amorphous InGaZnO4 of low density (5.53 g/cm³), O atom (bonded to 2 In and 1 Ga at 1.84 to 2.34 Å), defect-free, quenched sample 5; r2SCAN with semicore states (remark: such values missed their lab check; a learned potential made the glass); quadrupole coupling C_Q of ¹⁷O: 5.94 MHz
a-In-Zn-O (cation ratio In:Zn = 1:3), O atom (bonded to 1 In and 3 Zn; 3.47 Å from the defect) at an O vacancy holding one H (charge +1; as H on metal; the missing O was bonded to 1 In and 3 Zn; nearest metals Zn at 1.9 Å, Zn at 1.9 Å, Zn at 2.5 Å, In at 2.7 Å and In at 3.3 Å); HSE06 on r2SCAN geometries (remark: such values missed their lab check; a learned potential made the glass; the structure isn't a minimum in HSE06); quadrupole coupling C_Q of ¹⁷O: -1.94 MHz
amorphous In-Ga-Zn oxide (In:Ga:Zn = 3:1:2), O atom (bonded to 1 Ga and 3 Zn; 3.64 Å from the defect) at an O vacancy (charge 0; the missing O was bonded to 2 In and 1 Ga; nearest metals Ga at 1.5 Å, In at 1.8 Å, In at 2.5 Å, Ga at 3.4 Å and Zn at 3.5 Å); LAK on r2SCAN geometries (remark: such values missed their lab check; a learned potential made the glass); quadrupole coupling C_Q of ¹⁷O: 0.92 MHz
amorphous phase of In-Ga-Zn-O with 2:2:1 cation stoichiometry, O atom (bonded to 3 In and 1 Zn at 1.97 to 2.30 Å), defect-free, quenched sample 7; LAK on r2SCAN geometries (remark: such values missed their lab check; a learned potential made the glass); quadrupole coupling C_Q of ¹⁷O: -2.50 MHz
amorphous phase of In-Ga-Zn-O with 1:1:4 cation stoichiometry, O atom (bonded to 1 Ga and 3 Zn; 3.18 Å from the defect) at an O vacancy holding one H (charge -1; as H on metal; the missing O was bonded to 1 In and 3 Zn; nearest metals Ga at 1.5 Å, In at 1.8 Å, Zn at 2.5 Å, Zn at 2.6 Å and Zn at 3.3 Å); LAK on r2SCAN geometries (remark: such values missed their lab check; a learned potential made the glass; metals trap two of the electrons, and in HSE06 such forms are almost never as stable as charge +1); quadrupole coupling C_Q of ¹⁷O: -2.50 MHz
amorphous phase of In-Ga-Zn-O with 3:1:1 cation stoichiometry, O atom (bonded to 2 In and 1 Ga; 2.95 Å from the defect) at an O vacancy (charge 0; the missing O was bonded to 3 In and 1 Ga; nearest metals In at 2.1 Å, In at 2.1 Å, Ga at 2.2 Å, In at 2.4 Å and In at 2.6 Å); HSE06 on r2SCAN geometries (remark: such values missed their lab check; a learned potential made the glass; it may ionize in a larger cell); quadrupole coupling C_Q of ¹⁷O: 4.09 MHz
amorphous phase of In-Ga-Zn-O with 10:1:1 cation stoichiometry, O atom (bonded to 2 In, 1 Ga and 1 Zn at 1.82 to 2.17 Å), defect-free, quenched sample 1; LAK on r2SCAN geometries (remark: such values missed their lab check; a learned potential made the glass); quadrupole coupling C_Q of ¹⁷O: -2.00 MHz
amorphous In-Ga oxide (In:Ga = 1:1), O atom (bonded to 2 In and 2 Ga; 3.32 Å from the defect) at interstitial H (charge +1; as a hydroxyl; nearest metals Ga at 2.4 Å, In at 2.7 Å, In at 2.8 Å, Ga at 3.1 Å and Ga at 3.3 Å); HSE06 on r2SCAN geometries (remark: such values missed their lab check; a learned potential made the glass); quadrupole coupling C_Q of ¹⁷O: -3.44 MHz
amorphous phase of In-Ga-Zn-O with 1:1:2 cation stoichiometry, O atom (bonded to 3 In and 1 Zn; 2.59 Å from the defect) at interstitial H (charge +1; as a hydroxyl; nearest metals Zn at 2.3 Å, In at 2.6 Å, In at 2.8 Å, Ga at 2.8 Å and Zn at 3.3 Å); LAK on r2SCAN geometries (remark: such values missed their lab check; a learned potential made the glass); quadrupole coupling C_Q of ¹⁷O: 3.04 MHz
amorphous phase of In-Ga-Zn-O with 1:3:2 cation stoichiometry, O atom (neighbours Ga at 1.82 Å (which has 4 O), Ga at 1.83 Å (4 O), Zn at 2.06 Å (4 O); 3.9 Å from the defect) at an O vacancy (charge 0; the missing O was bonded to 1 In, 1 Ga and 1 Zn; nearest metals Zn at 1.7 Å, In at 2.0 Å, Ga at 2.6 Å, Zn at 3.2 Å and Ga at 3.6 Å); DFT-r2SCAN (remark: such values missed their lab check; a learned potential made the glass); quadrupole coupling C_Q of ¹⁷O: 4.43 MHz; field-gradient asymmetry η: 0.71